First-principles data

Task: estimate the r2SCAN+rVV10 result for AlMe2Cl adsorbed on amorphous Al2O3 with 7.2 OH per nm² (not dissociated, surface concentration 0.90E14 cm-2) (remark: one small patch, and a learned potential made the glass; the surface is metastable, as it has a lower form; a bond of the surface opens).
Answer: net Bader charge on the adsorbate 0.04 e and vacuum level shift on adsorption 0.26 eV

Task: estimate the HSE06 result for a Cr substitutional on Hf in monoclinic hafnia (P2<sub>1</sub>/c) (charge -2, spin 2, about C1 symmetry, nucleus: Cr with 4 O at 1.98 to 2.13 Å, part of the defect and with the most spin) (remark: not checked against measurements).
Answer: quadrupole coupling eQVzz/h of ⁵³Cr -11.5 MHz and field-gradient asymmetry η 0.06

Q: What does B3LYP-D4/C-PCM give for the fourth transition state in the aqueous cleavage of the Ge-Sn bond of GeF3-SnH3 (a cluster model of GeSn) by HF (3 further explicit waters, etchant at 1 mol/L, associative path; at this point: H transfer)?
A: The Ge-Sn distance (bond to the leaving group) is 4.339 Å and the magnitude of the imaginary frequency is 461 cm-1.

Q: What does r²SCAN give for H on N's site in wurtzite GaN (P63mc) (neutral, H relaxed off the site, like an interstitial beside a vacancy)?
A: The on-site force constant of H (softest direction) is 2.2 eV/Å², the on-site force constant of H (intermediate direction) is 2.5 eV/Å² and the on-site force constant of H (stiffest direction) is 11.6 eV/Å².